Computed values

Compound, Space group, Theory, ⟨q_Bader⟩(Pt) [e], ⟨q_Bader⟩(Au) [e], ⟨q_Bader⟩(Ga) [e]
PtAu3Ga2, "Cmc21, orthorhombic", r2SCAN meta-GGA, -0.65, -0.31, 0.79